First-principles data

At the MACE-MPA-0 (machine-learned potential) level, substitutional sodium on the titanium site in monoclinic Al₃Ti (C2/m) (substitution level 1/8) shows an energy of substitution of 2.34 eV.
According to DFT-LDA, substitutional silicon on the phosphorus site (site 1 of 2) in orthorhombic NbP (Imm2) (+0.75% (100) epitaxial strain, dopant fraction 1/18) (remark: doubtful: it includes the strain energy of another functional's geometry) has an energy of substitution of 1.56 eV.
According to optB86b-vdW, substitutional silicon on the aluminum site in cubic AlOs₂W (Fm-3m) (substitution level 1/8) (remark: doubtful: it includes the strain energy of another functional's geometry) has an energy of substitution of 0.89 eV.
At the DFT (r2SCAN) level, substitutional carbon on the phosphorus site in orthorhombic Y₂PF₃ (Cmmm) (substitution level 1/4) shows an energy of substitution of 3.57 eV.